Ru (0001), bare, HfCl4 adsorbed on a full inhibitor layer of iodoethane (bound by EtI → C2H4* + I* + ½ H2; 2.5 per nm²), less one molecule per cell,, simulation cell cross-section 1.57 nm²; r2SCAN+rVV10; minimum interatomic distance between Cl of the adsorbed molecule and Ru of the substrate surface 2.49 angstrom; minimum interatomic distance between Hf of the adsorbed molecule and Ru of the substrate surface 2.49 angstrom; precursor Hf height above the top non-hydrogen atom of the undisturbed layer 0.1 angstrom; net Bader charge of the adsorbed molecule -0.49 e
otherwise H-covered Si(110), reaction Sb(CH3)3(g) → Sb(CH3)2* + CH3* (dissociative adsorption) at two bonded surface atoms (bare Si and bare Si), 1.25 nm² cell; RPBE//r2SCAN+rVV10 (remark: not checked against measurements); ΔE_ads before reaction (negative if bound) -0.32 eV; reaction energy with the separated reactants as the zero of energy, to the product -1.46 eV
single Sn-for-Ir substitution 2.3 Å under the mixed Al–Ir termination of IrAl(110); rev-vdW-DF2; z(Sn) − z(top atoms of clean surface) -1.97 angstrom; off-site relaxation distance of tin 0.37 angstrom; minimum Sn–Ir interatomic distance 2.75 angstrom; minimum Sn–Al interatomic distance 2.77 angstrom; net Bader charge of Sn 0.15 e; maximum atomic displacement d_max in the host 0.46 angstrom
elementary step CH3F* + * → CH3* + F* on TaSi2(10-12) with Si termination; RPBE//rev-vdW-DF2; energy barrier for the surface reaction from the adsorbed initial state 0.85 eV; apparent activation barrier, referenced to the gas-phase reactant 0.91 eV